Relaxed structures from a DFT study of interstitial H in amorphous In-Ti oxide (In:Ti = 5:1)

They can include metastable forms and reference structures, such as a clean host or a free molecule. Learned potentials proposed many of the starting structures, and made any amorphous part.

A periodic cell (HIn50O95Ti10, charge -1), relaxed in r2SCAN:
156
Lattice="12.7301 0 0 0 12.7301 0 0 0 12.7301" pbc="T T T"
O 0.832 9.137 0.02
In 0.892 2.405 0.134
O 4.276 3.707 0.219
In 2.8 8.66 0.445
Ti 7.421 12.285 0.42
O 4.99 9.048 0.535
O 12.475 6.153 0.63
O 8.636 10.873 0.804
O 5.756 11.593 0.846
O 10.241 3.927 0.872
O 0.067 0.72 1.01
In 6.699 7.931 0.97
O 8.393 6.523 1.071
In 12.159 8.096 1.082
In 4.691 5.507 1.35
O 2.813 6.555 1.347
In 3.761 2.008 1.48
O 5.804 1.823 1.681
O 0.926 3.781 1.694
In 8.425 4.459 1.72
O 10.48 0.292 1.905
In 11.758 4.716 1.938
In 10.476 10.873 1.922
In 4.106 11.014 2.041
O 6.374 4.55 2.135
O 3.22 0.13 2.203
O 10.701 8.856 2.272
O 2.691 9.559 2.361
O 7.708 12.694 2.388
O 7.723 8.947 2.455
O 5.691 7.091 2.681
Ti 12.248 0.36 2.82
O 8.626 2.54 2.812
In 9.11 7.512 2.924
O 12.474 11.304 2.909
O 10.829 6.23 3.132
O 0.66 7.903 3.101
Ti 9.267 0.885 3.292
O 2.945 2.684 3.361
In 7.423 10.794 3.368
O 4.161 5.262 3.55
In 2.498 6.67 3.48
In 6.67 1.981 3.602
O 5.361 10.481 3.571
O 8.293 5.559 3.709
O 0.774 1.226 3.799
O 11.545 3.64 3.773
In 1.179 9.916 3.757
O 9.477 11.188 3.818
In 0.929 3.368 3.873
Ti 6.361 5.517 3.863
In 2.809 0.646 4.151
O 10.921 0.883 4.258
In 5.368 8.523 4.34
O 1.211 5.386 4.513
In 11.891 7.483 4.513
O 6.282 3.843 4.708
In 10.068 4.903 4.733
O 4.97 1.393 4.758
In 4.223 3.554 4.781
O 3.287 8.133 4.761
O 2.255 11.411 4.823
O 8.167 0.991 4.864
O 9.738 8.011 5.013
O 7.255 9.508 5.114
O 12.344 9.464 5.249
O 6.116 6.735 5.262
In 10.242 10.087 5.407
In 11.257 2.1 5.939
O 11.433 6.054 5.987
O 0.399 3.041 6.112
O 9.802 3.544 6.21
O 2.89 0.887 6.258
O 6.519 11.89 6.342
O 3.039 3.85 6.392
In 0.581 5.254 6.537
In 4.922 0.421 6.689
Ti 2.112 11.639 6.685
In 8.336 0.278 6.783
O 8.405 5.935 6.801
In 3.125 8.11 6.835
O 5.131 9.234 6.847
Ti 6.82 10.065 6.762
O 9.027 11.02 6.866
Ti 9.432 7.587 7.027
O 1.83 9.889 7.148
O 0.682 12.557 7.221
O 4.164 6.303 7.277
In 6.388 6.406 7.337
O 1.155 7.234 7.279
O 10.659 8.959 7.264
O 10.316 0.929 7.393
In 1.924 2.296 7.47
O 7.852 8.46 7.57
In 12.683 9.091 7.674
O 3.691 11.726 7.742
O 5.635 4.355 7.781
Ti 3.671 4.684 7.999
In 9.563 4.665 8.026
O 6.033 1.237 8.272
O 1.537 4.698 8.332
O 10.22 6.688 8.485
O 8.057 3.265 8.741
O 6.516 10.598 8.734
O 3.653 2.844 8.791
Ti 6.264 3.005 8.825
O 11.13 3.534 8.799
In 9.938 11.256 8.795
In 4.391 10.13 8.889
O 8.412 0.1 8.981
O 3.32 8.288 8.985
O 11.961 10.724 8.966
O 0.96 1.861 9.244
In 0.044 12.709 9.193
In 9.799 1.815 9.327
O 6.535 6.834 9.467
In 1.671 6.883 9.457
O 0.078 8.314 9.684
In 7.323 8.854 9.731
O 3.607 5.358 9.83
In 0.158 3.707 9.911
O 9.216 9.734 9.945
In 6.568 12.463 9.916
O 10.924 0.171 10.164
In 11.139 6.939 10.368
O 0.153 5.757 10.543
O 4.566 11.721 10.512
O 5.697 3.193 10.555
In 4.652 7.057 10.554
O 5.276 9.108 10.63
In 3.587 3.364 10.85
O 9.631 5.508 10.838
O 1.023 11.727 10.772
In 12.54 9.953 11.094
O 1.692 3.889 11.54
O 2.665 7.253 11.484
O 7.053 11.025 11.541
In 2.791 12.344 11.51
O 11.946 2.451 11.623
In 9.859 3.505 11.6
H 8.669 1.104 11.734
In 7.806 6.073 11.658
O 6.671 0.818 11.789
O 7.799 8.223 11.765
O 11.007 8.37 11.893
In 9.35 9.69 11.99
Ti 5.29 10.447 12.017
O 2.852 1.533 12.242
In 11.163 0.412 12.31
O 5.716 6.368 12.338
O 7.828 4.029 12.381
O 9.055 0.657 12.5
In 1.519 5.749 12.467
O 11.156 11.005 12.477
In 6.273 2.735 12.56
O 3.402 10.75 12.621

A periodic cell (HIn50O95Ti10, charge -1), relaxed in HSE06:
156
Lattice="12.7301 0 0 0 12.7301 0 0 0 12.7301" pbc="T T T"
O 0.839 9.126 0.025
In 0.883 2.404 0.132
O 4.286 3.699 0.228
Ti 7.434 12.237 0.397
In 2.806 8.667 0.463
O 4.988 9.054 0.535
O 12.512 6.154 0.631
O 8.645 10.832 0.763
O 5.763 11.581 0.84
O 10.232 3.946 0.866
O 0.027 0.732 0.997
In 6.692 7.952 0.986
O 8.384 6.529 1.101
In 12.167 8.086 1.073
In 4.705 5.511 1.34
O 2.829 6.55 1.349
In 3.765 2 1.5
O 5.796 1.866 1.719
O 0.896 3.758 1.694
In 8.429 4.447 1.743
O 10.46 0.277 1.901
In 11.754 4.727 1.917
In 10.462 10.871 1.907
O 6.389 4.589 2.136
In 4.123 11.016 2.055
O 10.699 8.857 2.22
O 3.264 0.13 2.253
O 2.685 9.586 2.359
O 7.72 12.651 2.353
O 7.731 8.943 2.467
O 5.701 7.098 2.687
Ti 12.222 0.371 2.796
O 8.601 2.506 2.796
In 9.117 7.521 2.929
O 12.46 11.329 2.875
O 10.845 6.261 3.112
O 0.678 7.901 3.11
Ti 9.243 0.869 3.263
O 2.94 2.675 3.367
In 7.432 10.782 3.381
O 4.185 5.259 3.533
In 2.515 6.664 3.481
In 6.656 1.975 3.635
O 5.378 10.45 3.559
O 8.305 5.558 3.711
In 1.152 9.945 3.719
O 0.76 1.225 3.76
O 11.547 3.681 3.756
Ti 6.362 5.517 3.849
O 9.485 11.161 3.81
In 0.917 3.36 3.855
In 2.781 0.651 4.174
O 10.899 0.924 4.221
In 5.383 8.511 4.346
O 1.29 5.343 4.52
In 11.889 7.519 4.503
O 6.272 3.848 4.686
In 10.104 4.953 4.715
O 8.149 0.951 4.836
O 4.963 1.4 4.8
In 4.218 3.562 4.764
O 3.325 8.095 4.77
O 2.226 11.412 4.819
O 9.736 8.013 5.02
O 7.246 9.534 5.139
O 12.329 9.49 5.184
O 6.121 6.72 5.258
In 10.265 10.088 5.406
In 11.226 2.14 5.899
O 11.493 6.065 5.944
O 0.388 3.03 6.084
O 9.815 3.613 6.187
O 2.869 0.859 6.281
O 3.087 3.802 6.405
O 6.535 11.893 6.397
In 0.605 5.255 6.515
In 4.917 0.41 6.711
Ti 2.105 11.608 6.676
In 8.368 0.261 6.762
O 8.38 5.987 6.849
In 3.122 8.095 6.835
Ti 6.794 10.053 6.783
O 5.145 9.218 6.855
O 9.142 11.061 6.872
Ti 9.418 7.619 7.05
O 1.814 9.855 7.114
O 10.713 8.919 7.24
O 0.673 12.467 7.233
O 4.122 6.271 7.264
In 6.34 6.372 7.325
O 1.169 7.212 7.319
O 10.275 1.025 7.369
In 1.913 2.31 7.457
O 7.907 8.547 7.581
In 12.698 9.082 7.72
O 3.686 11.684 7.719
O 5.608 4.349 7.819
Ti 3.643 4.666 8.007
In 9.541 4.675 8.012
O 5.976 1.246 8.318
O 1.533 4.634 8.288
O 10.205 6.692 8.494
O 8.025 3.28 8.723
O 6.494 10.595 8.75
O 3.62 2.868 8.835
Ti 6.251 3.005 8.846
O 11.095 3.579 8.835
In 9.938 11.269 8.831
In 4.386 10.131 8.906
O 8.402 0.107 8.969
O 3.322 8.304 8.975
O 11.952 10.7 9.008
O 0.917 1.852 9.191
In 0.058 12.685 9.191
In 9.785 1.831 9.329
O 6.468 6.912 9.389
In 1.696 6.901 9.469
O 0.103 8.31 9.708
In 7.306 8.865 9.744
O 3.572 5.393 9.827
In 0.152 3.691 9.899
In 6.568 12.467 9.921
O 9.184 9.76 9.96
O 10.933 0.178 10.124
In 11.158 6.91 10.355
O 0.181 5.747 10.513
O 4.553 11.729 10.523
O 5.697 3.194 10.572
In 4.661 7.068 10.553
O 5.256 9.119 10.651
O 1.05 11.72 10.761
In 3.598 3.409 10.87
O 9.64 5.524 10.895
In 12.559 9.949 11.103
O 2.68 7.267 11.5
O 7.02 11.026 11.537
In 2.792 12.348 11.53
O 11.968 2.439 11.608
In 9.836 3.499 11.595
O 1.699 3.892 11.55
H 8.681 1.085 11.739
O 6.683 0.81 11.811
In 7.849 6.078 11.754
O 7.8 8.215 11.768
O 11.026 8.345 11.872
In 9.382 9.647 11.983
Ti 5.271 10.457 12.022
In 11.165 0.402 12.273
O 2.828 1.52 12.293
O 5.731 6.376 12.334
O 7.815 4.025 12.418
O 9.063 0.577 12.461
In 1.536 5.759 12.45
O 11.171 11 12.453
In 6.276 2.716 12.572
O 3.406 10.762 12.635

A periodic cell (In50O95Ti10), relaxed in r2SCAN:
155
Lattice="12.7301 0 0 0 12.7301 0 0 0 12.7301" pbc="T T T"
O 0.829 9.115 0.051
In 0.821 2.379 0.197
O 4.273 3.67 0.237
Ti 7.559 12.383 0.287
In 2.808 8.653 0.455
O 4.977 9.001 0.506
O 12.47 6.109 0.742
O 8.667 10.878 0.792
O 5.827 11.504 0.816
O 0.055 0.659 0.986
O 10.281 3.987 1.003
In 6.675 7.9 0.98
O 8.366 6.474 1.082
In 12.159 8.073 1.118
In 4.678 5.456 1.368
O 2.812 6.52 1.359
In 3.784 1.979 1.472
O 5.832 1.805 1.646
O 0.845 3.692 1.81
In 8.416 4.441 1.754
O 10.485 0.259 1.856
In 10.482 10.828 1.908
In 4.146 11.007 2.007
O 6.375 4.517 2.143
In 11.771 4.718 2.138
O 3.235 0.112 2.196
O 10.724 8.82 2.354
O 7.754 8.912 2.417
O 2.722 9.552 2.372
O 7.726 12.697 2.365
O 5.681 7.066 2.704
Ti 12.263 0.315 2.792
O 8.617 2.528 2.756
In 9.101 7.467 2.937
O 12.475 11.255 2.893
O 0.683 7.89 3.124
Ti 9.242 0.866 3.21
O 10.801 6.202 3.247
In 7.408 10.771 3.268
O 2.96 2.651 3.383
In 2.505 6.64 3.491
In 6.666 1.994 3.572
O 4.162 5.225 3.586
O 5.364 10.459 3.56
O 0.769 1.181 3.817
O 8.281 5.527 3.765
In 1.207 9.905 3.76
O 9.454 11.164 3.791
Ti 6.331 5.501 3.889
In 0.951 3.31 3.952
O 11.487 3.632 4.005
In 2.824 0.607 4.149
O 10.917 0.829 4.18
In 5.351 8.511 4.353
O 1.196 5.356 4.513
In 11.917 7.474 4.527
O 5.002 1.373 4.745
O 6.27 3.828 4.734
O 8.204 1.066 4.831
In 4.214 3.513 4.834
O 3.281 8.1 4.782
O 2.249 11.396 4.855
In 9.978 4.969 4.962
O 9.715 7.968 5.059
O 7.24 9.472 5.075
O 6.11 6.706 5.291
O 12.343 9.456 5.272
In 10.252 10.039 5.336
In 11.252 2.139 5.766
O 11.458 6.123 6.05
O 2.949 0.88 6.25
O 0.414 3.021 6.168
O 6.543 11.851 6.305
O 10.001 3.625 6.53
O 3.02 3.813 6.458
In 0.591 5.25 6.545
In 8.397 0.159 6.632
In 4.972 0.397 6.667
Ti 6.822 10.005 6.73
Ti 2.164 11.623 6.725
O 5.135 9.173 6.839
O 9.01 10.909 6.79
O 8.425 5.864 6.865
In 3.138 8.069 6.856
Ti 9.459 7.571 7.032
O 10.37 0.877 7.221
O 1.838 9.888 7.188
O 4.17 6.242 7.325
O 1.158 7.241 7.285
O 10.651 8.959 7.308
O 0.821 12.642 7.342
In 6.384 6.368 7.355
In 1.889 2.185 7.5
O 7.849 8.393 7.558
In 12.69 9.094 7.674
O 3.764 11.677 7.708
O 5.645 4.271 7.849
Ti 3.669 4.625 8.057
O 5.983 1.206 8.336
In 9.47 4.695 8.297
O 1.456 4.749 8.401
O 10.269 6.662 8.497
O 6.548 10.543 8.703
In 9.887 11.051 8.715
O 8.428 12.708 8.847
O 3.54 2.799 8.872
Ti 6.261 2.94 8.913
In 4.41 10.085 8.906
O 8.106 3.103 8.961
O 3.319 8.244 9
O 11.922 10.75 8.964
In 9.755 1.636 9.09
O 0.769 1.929 9.242
In 12.715 12.71 9.24
O 10.744 3.483 9.529
O 6.551 6.749 9.497
In 1.636 6.873 9.469
O 0.071 8.35 9.705
In 7.302 8.795 9.741
O 3.582 5.309 9.877
O 9.26 9.548 9.929
In 6.579 12.411 9.883
In 0.136 3.754 9.955
O 10.862 0.256 10.189
In 11.103 7.057 10.369
O 4.564 11.641 10.493
O 5.664 3.242 10.591
O 0.062 5.777 10.595
In 4.627 7.032 10.564
O 5.306 9.058 10.621
O 1.053 11.712 10.738
O 9.571 5.6 10.818
In 3.539 3.334 10.93
In 12.554 9.983 11.145
O 2.625 7.233 11.489
O 7.135 11.014 11.476
In 2.819 12.326 11.507
O 1.604 3.869 11.613
O 6.435 0.747 11.722
In 10.069 3.762 11.714
In 7.728 6.039 11.666
O 11.772 2.482 11.785
O 7.774 8.188 11.79
O 10.994 8.373 11.966
In 9.305 9.675 11.987
Ti 5.336 10.459 12.043
O 2.788 1.523 12.244
O 7.963 3.946 12.313
In 10.962 0.435 12.366
O 8.891 0.77 12.425
O 5.688 6.312 12.35
O 11.133 11.019 12.432
In 6.367 2.658 12.52
In 1.478 5.765 12.494
O 3.413 10.735 12.62
